crystal	case	functional	result
transition state of the gas-phase protolysis NbH3Cp2 + HI → NbH2Cp2I + H2	on the singlet potential energy surface	ωB97X-D3(BJ)	breaking niobium–hydrogen bond distance 2.62 Å; Mayer bond order of the breaking Nb–H bond 0.15; breaking hydrogen–iodine bond distance 2.71 Å; Mayer bond order of the breaking H–I bond 0.03; distance between the Nb and I atoms of the bond being made 3.57 Å; Mayer bond order between the bond-forming Nb and I atoms 0.38
homogeneous gas reaction in which NbH3F2 and AlH3 swap ligands to yield NbH4F and AlH2F	-	ωB97X-D3(BJ)	r_Nb–H (new bond in product 1) 1.70 Å; Mayer bond order (MBO) of the newly formed Nb–H bond in the first product 0.95; first product's Hirshfeld charge on niobium 0.75 e; r_Al–F (new bond in product 2) 1.66 Å; Mayer bond order of the new Al-F bond in the second product 1.08; Hirshfeld atomic charge of Al in the second reaction product 0.61 e